Computed values

crystal; space group; system; theory; remark; ionization energy from the highest occupied level [eV]
CeO2; Fm-3m; (311) surface, fluorite-type structure, 16.4 Å slab, relaxed in the 1×1 cell, cut between atomic planes 0.82 Å apart, with O outermost on both sides; r2SCAN; "the clean faces are a reconstruction, which may need heat to form; may be a surface state"; 6.97